Simulation summary

| formula | case | functional | remark | segregation energy to the first (top) atomic layer from the 9th (negative = energetically favored) [eV] | segregation energy to the 2nd atomic layer from the 9th (negative = energetically favored) [eV] | segregation energy from the ninth to the third atomic layer (between the dimer rows), negative if favourable [eV] | energy change on moving the atom from the ninth to the fourth layer, between dimer rows [eV] | energy change on moving the atom from the ninth to the fourth layer, beneath a dimer row [eV] | ΔE(9→6), negative when favorable [eV] |
|---|---|---|---|---|---|---|---|---|---|
| Br-covered Si(001)-2×1 | neutral Te atom on Si's site, 2.36 nm² cell | RPBE//r2SCAN+rVV10 | r2SCAN+rVV10 missed its lab check | -1.17 | -0.36 | -0.05 | -0.14 | 0.00 | 0.02 |